First-principles data

- ordered Ba₀.₂₅Sr₀.₅Ca₀.₂₅Te (#10), Bi_Te defect (next to 2 Ba, 1 Ca and 3 Sr), 1 in 16: mBEEF cell spin magnetic moment 1 μB, largest single-site spin moment (m_max) 0.338 μB
- scheelite-type SrMoO4 (I41/a), As substituting for Mo, 1 in 4: PBEsol+SOC cell spin magnetic moment 1 μB, largest single-site spin moment (m_max) 0.169 μB, maximum on-site orbital magnetic moment (absolute value) 0.000 μB
- CaGaAlS4 (C2/c), Sn substituting for Ga, 1 in 6: mBEEF cell spin magnetic moment 0.999 μB, largest single-site spin moment (m_max) 0.254 μB
- Bi1 Ca1 Cl1 S2 (#12), Ge_Bi defect, 1 in 6: DFT (PBEsol) cell spin magnetic moment 1 μB, largest single-site spin moment (m_max) 0.159 μB
- Ba1 O3 Zr1 (#167), Ta_Zr defect, 1 in 6: r2SCAN+rVV10 (remark: doubtful) cell spin magnetic moment 0.251 μB, largest single-site spin moment (m_max) 0.065 μB
- defect chalcopyrite MnGa₂Se₄, Ag_Mn defect, 1 in 5: r2SCAN+rVV10 cell spin magnetic moment 19 μB, largest single-site spin moment (m_max) 4.381 μB
- Ba3 Na1 Nb1 O6 (#167), v_Nb× defect, 44-atom cell: DFT (PBEsol) cell spin magnetic moment 5 μB, largest single-site spin moment (m_max) 0.606 μB
- ordered In₀.₂Al₀.₈As₀.₈Sb₀.₂ (#160), Cuᵢ× defect, 40-atom cell: hybrid DFT (HSE06) (remark: doubtful) cell spin magnetic moment 0.250 μB, largest single-site spin moment (m_max) 0.042 μB
- Na2RhF6 (P-31m), neutral H interstitial, 27-atom cell: DFT (r2SCAN) (remark: doubtful) cell spin magnetic moment 2 μB
- H4 I1 N1 (#129), S_I defect, 1 in 8: r2SCAN+D3(BJ) cell spin magnetic moment 1 μB, largest single-site spin moment (m_max) 0.508 μB
- ZnPVO5 (C2/c), neutral P-on-V antisite, 32-atom cell: DFT (r2SCAN) cell spin magnetic moment 6 μB, largest single-site spin moment (m_max) 1.622 μB
- Ba1 Si1 Sr1 (#62), v_Sr× defect, 24-atom cell: SOGGA11 (remark: doubtful: the moment doesn't fit the electron count, so bands are partly filled on this k-mesh) cell spin magnetic moment 1.32 μB, largest single-site spin moment (m_max) 0.095 μB
- Ca1 Co1 O6 Te1 (#149), Liᵢ× defect, 27-atom cell: HISS cell spin magnetic moment 2 μB, largest single-site spin moment (m_max) 2.100 μB
- Hf2 N5 V1 Zr2 (#166), O_N defect (next to 3 Hf and 3 Zr), 1 in 20: hybrid DFT (HSE06) cell spin magnetic moment 9.885 μB, largest single-site spin moment (m_max) 2.129 μB
- Mg2Ni3O8 (C2/m), Co substituting for Ni (site 1 of 2), 1 in 6: vdW-DF-C09 cell spin magnetic moment 0.991 μB, largest single-site spin moment (m_max) 0.641 μB
- In2Si2O7 (C2/m), Ru substituting for In, 1 in 6: DFT (r2SCAN) cell spin magnetic moment 1 μB, largest single-site spin moment (m_max) 0.718 μB